Calculated properties

Q: What does r²SCAN give for Hf8Al (I4/mmm)?
A: The E_f is -0.07 eV atom⁻¹.

Q: What does r²SCAN give for FeZn4 (I4/m)?
A: The Fe 3d PDOS at E_F (states/eV/Fe atom) is 0.81 and the Zn 3d PDOS at E_F (states/eV/Zn atom) is 0.010.

Task: estimate the r²SCAN result for SrGaF6 (R-3m).
Answer: CIE L* 21, a* value 30, b* 14 and colour coordinate C* (CIELAB) 33

Q: What does r²SCAN+rVV10 give for PuO2(SeO3) (P2_1/m)?
A: The magnetic moment per atom is 0.29 Bohr magnetons per atom.

Task: estimate the r²SCAN+rVV10 result for C13H10N2O3 (P-1).
Answer: H–N nearest-neighbor distance 1.01 angstrom, C–H nearest-neighbor distance 1.08 angstrom, C–N nearest-neighbor distance 1.16 angstrom, C–O nearest-neighbor distance 1.23 angstrom and C–C nearest-neighbor distance 1.36 angstrom

Task: estimate the r²SCAN+rVV10 result for Tl2H2S (C2/m).
Answer: principal EFG component V_zz at the S site -0.26 ×10²¹ V/m², S quadrupolar asymmetry parameter η_Q 0.61, magnitude of the S quadrupole coupling constant 0.434 MHz and S NQR frequency ν_NQR (highest line) 0.230 MHz

Q: What does r²SCAN+rVV10 give for C16H16N2O2Pd (P2_1/c)?
A: The electron DOS effective mass is 5.3 m0, the 300 K effective density of conduction-band states N_C is 3.1e+20 per cm³, the spacing of the two lowest CBs is 0.00 eV, the hole effective mass m_p* is 4.0 m0, the DOS effective mass m*_DOS (holes) is 9.0 m0 and the hole effective density of states (Nv) at 300 K is 6.8e+20 per cm³.

Q: What does r²SCAN give for Mg3Pt2Ga (Ibam)?
A: The spectral width of the indefinite-permittivity range is 0.00 eV and the absorptive part ε_2 of the interband dielectric function averaged from 800 to 2500 nm is 45.

Q: What does r²SCAN give for HfPdCu2 (Pmmn)?
A: The volume-normalized absorption cross section of a small nanosphere in water (400–700 nm) is 12 μm²/μm³ and the volume-normalized absorption cross section of a small nanosphere in water (700–1350 nm) is 7.2 μm²/μm³.

Task: estimate the r²SCAN+rVV10 result for NH4K5Zn4Sn5S17 (I-4m2).
Answer: calculated E_g^dir (with SOC) 1.95 eV

Q: What does r²SCAN give for Sc3Zn3N (Fd-3m)?
A: The unscreened free-carrier plasma energy ħω_p is 1.67 eV, the lowest bulk plasmon energy is 13.26 eV, the plasmonic FOM (−Re ε/Im ε) at 633 nm is 0.27, the absorptance averaged over the solar spectrum in the opaque limit is 47 %, the luminous transmittance T_lum for a 10 nm thin film is 35 % and the absorptive part ε_2 of the interband dielectric function averaged from 800 to 2500 nm is 33.

Task: estimate the r²SCAN result for MnPtZn (P-62m).
Answer: principal EFG component V_zz at the Mn site -2.45 ×10²¹ V/m², Mn quadrupolar asymmetry parameter η_Q 0.16, magnitude of the Mn quadrupole coupling constant 19.5 MHz, Mn NQR frequency ν_NQR (highest line) 5.82 MHz, principal EFG component V_zz at the Zn site 5.01 ×10²¹ V/m² and Zn quadrupolar asymmetry parameter η_Q 0.73